Simulation summary

r2SCAN+rVV10 gives the (11-20) face of Mn<sub>4</sub>AuC<sub>2</sub>As (P-6m2, hexagonal) (7.4-Å-thick slab) a DOS within ~0.2 eV of E<sub>F</sub> of 0.467 states/eV per atom, a spin polarisation in the vicinity of the Fermi level of -2.84 % and a highest spin moment of any atom of 3.488 μ_B.
DFT (r2SCAN) gives a neutral Zr antisite on the Hf site (Zr<sub>Hf</sub>) (site 1 of 3) in HfZrCN (P3m1, trigonal) (relative to the pure elements, supercell of 36 atoms) an E<sub>form</sub> of 0.0 eV.
hybrid DFT (HSE06) gives NiAuSn<sub>8</sub>Sb<sub>10</sub> (Cmmm, orthorhombic) a calculated E<sub>g</sub> of 0.0 eV.
AM05 gives Nb-site Cr (Cr<sub>Nb</sub>) in NbAs<sub>2</sub> (C2/m, monoclinic) (dopant: Cr, 16.7%) (remark: doubtful: the moment doesn't fit the electron count, so bands are partly filled on this k-mesh) a net spin magnetic moment per cell of 0.547 μ_B and a highest spin moment of any atom of 0.859 μ_B.